First-principles data

Crystal & System & Theory & Remark & Result \\
\hline
amorphous phase of InGaZnO$_4$ (3 K/ps quench) & In atom (neighbours O at 2.12, 2.13, 2.18, 2.55 and 2.57 Å; H at 1.77 Å; nearest metal Ga at 3.31 Å; 1.77 Å from the defect) at an O vacancy holding one H (charge 0; as H on metal; the missing O was bonded to 1 In, 1 Ga and 2 Zn; nearest metals Ga at 1.8 Å, Zn at 2.1 Å, In at 2.4 Å, Zn at 2.5 Å and Ga at 3.5 Å) & HSE06 on r²SCAN geometries & a learned potential made the glass; it may ionize in a larger cell; this form is never the stable one in HSE06 & s-like net spin within the atom's PAW radius 0.007 electrons; p-electron spin moment of the atom within its PAW sphere 0.007 electrons; net spin of d character in the atom's projector augmented-wave sphere 0.002 electrons \\
a-SiO$_2$ (4.1 OH/nm²) & band of the antisymmetric deformation of CH3 bonded to O (4 modes per cell) at the reacting site after the step O-H* + Si(nPr)(OMe)3 → O-Si(nPr)(OMe)2* + MeOH, cell area 1.5 nm² & r²SCAN+rVV10 & such values missed their lab check in r2SCAN+rVV10; one small patch, and a learned potential made the glass; the product may have lower forms & intensity-weighted average harmonic wavenumber 1493 cm⁻¹; harmonic wavenumber after deuteration (H → D) 1075 cm⁻¹ \\